DFT results

r²SCAN+rVV10 with HSE06 band edges predicts that a Hf substitutional on Sb (Hf_Sb) in orthorhombic antimony sulfide (Wyckoff position 4c, coordinated by 5 S at an average distance of 2.70 Å) (remark: such peaks were too low in GaN; this method missed its lab check on levels) has an emission peak if radiative (hole capture at charge -1) of 0.69 eV.

r²SCAN with HSE06 band edges gives an interstitial Ag atom (Agᵢ) in monoclinic ordered Sc₀.₁₂₅Al₀.₈₇₅N (space group Cm) (chemically ordered alloy) (remark: a lower state may be missing; not converged with the cell's size; such peaks were too low in GaN) an emission peak if radiative (hole capture at charge -1) of 3.68 eV.

r²SCAN+rVV10 with HSE06 band edges + a polaron self-interaction correction predicts that Na on Mg's site in Mg3CdTe4 (space group P-43m) (an ordered alloy) (remark: not converged with the cell's size; such peaks were too low in GaN; this method missed its lab check on levels) has an emission peak if radiative (electron capture at charge 0) of 1.70 eV.

r²SCAN with HSE06 band edges gives a Rh substitutional on Ca (Rh_Ca) in cubic CaF₂ (calcium fluoride) (space group Fm3̄m) (remark: such peaks were too low in GaN) an emission peak if radiative (hole capture at charge -1) of 4.61 eV.

r²SCAN with HSE06 band edges predicts that a Ce substitutional on Ga (Ce_Ga) in cubic ordered Ga₀.₇₅Al₀.₂₅P (space group P4̄3m) (chemically ordered alloy) (remark: such peaks were too low in GaN; not checked against measurements) has an emission peak if radiative (electron capture at charge +1) of 1.61 eV.

r²SCAN+rVV10 with HSE06 band edges gives a Rh substitutional on Mg (Rh_Mg) in tetragonal ordered Mg₀.₅Zn₀.₅Se (space group P4̄m2) (chemically ordered alloy) (remark: such peaks were too low in GaN) an emission peak if radiative (electron capture at charge +1) of 1.81 eV.

r²SCAN with HSE06 band edges + a polaron self-interaction correction predicts that B on Al's site in wurtzite AlN (space group P63mc) (remark: such peaks were too low in GaN) has an emission peak if radiative (electron capture at charge +1) of 3.39 eV.

r²SCAN with HSE06 band edges predicts that an interstitial W atom (Wᵢ) in cubic ordered Mg₀.₂₅Zn₀.₇₅Se (space group P4̄3m) (chemically ordered alloy) (remark: a lower state may be missing; such peaks were too low in GaN) has an emission peak if radiative (hole capture at charge +1) of 1.26 eV.

r²SCAN with HSE06 band edges gives Cr on Ga's site in luzonite Ga3AlAs4 (space group P-43m) (an ordered alloy) (remark: such peaks were too low in GaN; this method missed its lab check on levels) an emission peak if radiative (hole capture at charge -1) of 0.77 eV.

r²SCAN+rVV10 with HSE06 band edges predicts that interstitial B in Al4Sb3As (space group P-43m) (an ordered alloy) (remark: a lower state may be missing; a charge may not be stable; such peaks were too low in GaN) has an emission peak if radiative (hole capture at charge 0) of 0.53 eV.

r²SCAN with HSE06 band edges gives an Au substitutional on Ti (Au_Ti) in rhombohedral BTO (space group R3m) (remark: a charge may not be stable; such peaks were too low in GaN) an emission peak if radiative (electron capture at charge 0) of 0.95 eV.

r²SCAN+rVV10 with HSE06 band edges gives a P substitutional on Ga (P_Ga) in tetragonal ordered Ga₀.₅Al₀.₅Sb (space group P4̄m2) (chemically ordered alloy) (remark: such peaks were too low in GaN) an emission peak if radiative (hole capture at charge 0) of 0.53 eV.

r²SCAN with HSE06 band edges gives a Cr substitutional on Al (Cr_Al) in YAG (YAG) (space group Ia3̄d) (lattice site of multiplicity 16 and Wyckoff letter a, bonded to 6 O, bond lengths averaging 1.92 Å) (remark: such peaks were too low in GaN; this method missed its lab check on levels) an emission peak if radiative (electron capture at charge +1) of 3.24 eV.

r²SCAN+rVV10 with HSE06 band edges predicts that a Gd substitutional on Mo (Gd_Mo) in 2H-molybdenum ditelluride (remark: the carriers may be the host's own; such peaks were too low in GaN; this method missed its lab check on levels) has an emission peak if radiative (electron capture at charge 0) of 0.63 eV.

r²SCAN with HSE06 band edges predicts that a Sb substitutional on Ga (Sb_Ga) in cubic ordered Ga₀.₈₇₅Al₀.₁₂₅As (space group F4̄3m) (atomically ordered alloy, substitution at the 4a Wyckoff site, 4 neighbouring As atoms, average site–As distance 2.46 Å) (remark: such peaks were too low in GaN) has an emission peak if radiative (electron capture at charge +2) of 0.58 eV.

r²SCAN with HSE06 band edges gives a Fe substitutional on Si (Fe_Si) in zircon-type hafnium silicate (remark: such peaks were too low in GaN; this method missed its lab check on levels) an emission peak if radiative (electron capture at charge 0) of 3.69 eV.